First-principles data

CaTiSi2O7 in C2 by r2SCAN meta-GGA -> hole Fröhlich coupling constant 5.45, polaron binding energy for holes 428 meV, mean polar LO phonon energy 70 meV
ZrI4 in C2/c by r2SCAN+rVV10 and r2SCAN -> hole Fröhlich coupling constant 2.39, polaron binding energy for holes 51 meV, hole polaron effective mass 3.2 m0, mean polar LO phonon energy 21 meV